{"formula": "ZnHgS2", "sg": "P-4m2", "xc": "PBE+D3", "energy of mixing ΔE_mix (reference states: HgS and ZnS, both in space group F-43m) [meV per atom]": 17.53}
{"formula": "wurtzite beryllium oxide", "case": "neutral beryllium monovacancy, 36-atom cell, Be-rich growth conditions", "xc": "DFT (LDA)", "remark": "doubtful: it includes the strain energy of another functional's geometry", "E_f [eV]": 9.21}
{"formula": "TiMo", "sg": "Cmme, orthorhombic", "xc": "DFT-PBEsol", "density of states N(E) averaged over approximately EF ± 0.2 eV [states/eV per atom]": 1.356}
{"formula": "LuNi2B2C (lutetium nickel borocarbide)", "sg": "I4/mmm, tetragonal", "xc": "DFT-PBE", "remark": "doubtful: it includes the strain energy of another functional's geometry", "formation energy from the elements [eV per atom]": -0.51}
{"formula": "(001) rock-salt scandium nitride surface", "sg": "Fm-3m, cubic", "case": "13.5 Å thick layer", "xc": "DFT-r2SCAN", "remark": "doubtful: it includes the strain energy of another functional's geometry", "surface energy per unit area [J/m2]": 1.33}
{"formula": "(010) Hf3CoPd2Ge3 surface", "sg": "Amm2, orthorhombic", "case": "5.9 Å thick layer", "xc": "DFT-PBE", "work function Φ [eV]": 3.64}
{"formula": "RuV2WO10", "sg": "Pmn21", "xc": "DFT-r2SCAN", "formation energy from the elements [eV per atom]": -1.95}
{"formula": "RuAl", "case": "(110) film, about 11 Å thick", "xc": "WC", "work function Φ [eV]": 4.81}
{"formula": "RbLaS2", "sg": "R-3m, rhombohedral", "case": "neutral antisite lanthanum on the rubidium sublattice, referenced to the elemental phases, 28 atoms per supercell, biaxial ε∥ = -2% in (0001)", "xc": "DFT-PBE", "E_f [eV]": 0.48}
{"formula": "Ga4PN3", "sg": "P3m1", "xc": "DFT-r2SCAN", "remark": "doubtful: it includes the strain energy of another functional's geometry", "formation energy from the elements [eV per atom]": -0.42}
{"formula": "GeBiScTe4", "case": "sheet", "xc": "DFT (LDA)", "remark": "doubtful", "valence band maximum below the vacuum level [eV]": 5.86}
{"formula": "CsRb3Cl4", "sg": "Im-3m, cubic", "xc": "DFT-PBEsol", "hole effective mass (harmonic mean over directions) [m_e]": 1.601, "G_VRH [GPa]": 11.38, "Young's modulus (Voigt–Reuss–Hill average) [GPa]": 28.62, "largest normal-mode wavenumber at the simulation cell's Brillouin-zone center [cm-1]": 137.8, "energy of mixing ΔE_mix (reference states: RbCl and CsCl, both in space group Pm-3m) [meV per atom]": 7.904, "Voigt-Reuss-Hill Poisson ratio ν_VRH": 0.258}